DFT results

Formula; System; Theory; Remark; Result
Mo(110) with 0.9 O per nm² on its terrace; etch step *MoO + *O → MoO2(g) (the Mo is an adatom, and takes O from the terrace), 1.12 nm² cell; r2SCAN+rVV10; "other bonds change too; the open-shell product is less sure"; zero-point correction to the reaction energy (to the separated products) -0.04 eV
free pair of neutral beryllium and titanium atoms; lowest state found, a positive value means Ti is the positive end of the dipole; scalar-relativistic r2SCAN; -; "dipole moment (0.07 Å apart) 1.62 D; dipole moment (0.1 Å apart) 1.44 D; dipole moment (0.125 Å apart) 1.27 D; dipole moment (0.15 Å apart) 1.09 D; dipole moment (0.2 Å apart) 0.84 D; dipole moment (0.25 Å apart) 0.68 D"
Si vacancy with added H near the interface of SiO2 on the polar faces of 4H-SiC; Si-face (0001) 4H-SiC under study at interface 1 with SiO2, defect depth 3.2 Å in the 4H-SiC; HSE06; "one site in one model; the defect moves or rebonds away from this site; not checked against measurements"; binding energy (positive if bound) relative to interstitial H 7.0 Å into the 4H-SiC (Fermi level at mid-gap of 4H-SiC) 3.52 eV
clean (10-10) surface of GaN; reaction Si (adatom) + Ga (top layer) → Si (top layer) + Ga (adatom) (an adatom's exchange into the top layer), periodic surface cell, 1.32 nm²; transition-state theory on rev-vdW-DF2//r2SCAN+rVV10; not checked against measurements; "log10 of the rate constant of crossing the barrier in s⁻¹ (700 °C) 7.5; log10 of the rate constant of crossing the barrier in s⁻¹ (900 °C) 8.2; log10 of the rate constant of crossing the barrier in s⁻¹ (1100 °C) 8.7"
amorphous Al2O3 surface bearing 7.2 OH groups per nm²; "reaction [C2H3O2]* + MoCp2H2 → H* + [C2H3O2]MoH(C5H5)2* (MoCp2H2 = bis(cyclopentadienyl)dihydridomolybdenum) at a full inhibitor layer of acetic acid (bound by AcOH + OH* → C2H3O2* + H2O; 5.4 per nm²), A = 1.11 nm², P = 10 Pa"; transition-state theory on r2SCAN+rVV10; "not checked against measurements; a higher saddle may lie on the way; an unconfirmed saddle; one patch of a glass that a learned potential made; other bonds change too; the product can fall back, so it assumes a further step that takes 1 s; the reference layer relaxed to a lower form; the slab has a lower form; with estimated vibrations"; "log10 of the net rate per site in s⁻¹, ignoring competing reactions (150 °C) -34.6; log10 of the net rate per site in s⁻¹, ignoring competing reactions (250 °C) -28.1; log10 of the net rate per site in s⁻¹, ignoring competing reactions (350 °C) -24.5"
amorphous InGaZnO4 of low density (5.24 g/cm³); O atom (of those within 4 Å) whose 1s level changes most at an O vacancy holding two H (charge 0); r2SCAN ΔSCF; "not checked against measurements; a learned potential made the glass; some sites include a lasting rearrangement of the glass"; "core-level O 1s binding-energy shift (relative to its element's mean in the defect-free film, mean over 8 sites) 0.07 eV; core-level O 1s binding-energy shift (relative to its element's mean in the defect-free film, lowest of 8 sites) -0.90 eV; core-level O 1s binding-energy shift (relative to its element's mean in the defect-free film, highest of 8 sites) 0.82 eV; scatter (1σ) of the core-level O 1s binding-energy shift (over 8 sites) 0.53 eV"
free pair of neutral platinum and bismuth atoms; lowest electronic state found, relative to the separated-atom limit; scalar-relativistic LDA; "not checked against measurements; lacks spin-orbit coupling, which matters here"; "interaction energy (1.2 Å apart) 160.9 eV; interaction energy (1.3 Å apart) 103.5 eV; interaction energy (1.4 Å apart) 65.63 eV; interaction energy (1.5 Å apart) 40.45 eV; interaction energy (1.6 Å apart) 23.77 eV; interaction energy (1.8 Å apart) 5.870 eV"
hydroxylated (101) surface of α-cristobalite SiO2, 4.9 OH nm⁻², all single silanols; reaction OH* + EtSH → SEt* + H2O (surface group's replacement), periodic surface cell, 1.63 nm²; r2SCAN+rVV10; -; "zero-point correction to the activation barrier (from the adsorbed state) -0.06 eV; zero-point correction to the transition-state energy (relative to the separated reactants) -0.01 eV; zero-point correction to the adsorption energy before reaction 0.05 eV; zero-point correction to the reaction energy (from the separated reactants to the separated products) 0.01 eV"